Simulation summary

[HSE06+SOC] La₂Zn₆Ge₃ (space group P6̄2m), p-type transport: highest power factor over relaxation time (300 K) = 10 ×10¹⁰ W/(m K² s), highest power factor over relaxation time (600 K) = 26 ×10¹⁰ W/(m K² s), highest power factor over relaxation time (900 K) = 32 ×10¹⁰ W/(m K² s)
[r2SCAN+rVV10] Cu₂HgSiTe₂Se₂ (space group Fmm2): nearest neighbours (Si–Se) = 2.31 Å, nearest neighbours (Cu–Se) = 2.42 Å, nearest neighbours (Si–Te) = 2.52 Å, nearest neighbours (Hg–Te) = 2.76 Å
[r2SCAN+SOC] Ba2In2O5 (space group Ima2), electrons: Seebeck coefficient at 300 K (doping 1e+18 per cm³) = -331 μV/K, Seebeck coefficient at 300 K (doping 1e+19 per cm³) = -150 μV/K, Seebeck coefficient at 300 K (doping 1e+20 per cm³) = -41 μV/K
[r2SCAN meta-GGA] HfNb₃O₆ (space group R3̄): strongest Raman line = 336 cm-1, strongest Raman line percent of area = 26, strongest Raman line efficiency = 2200 ×10⁻⁹ per cm per sr, total Raman efficiency = 8500 ×10⁻⁹ per cm per sr, mean electronic permittivity = 6.16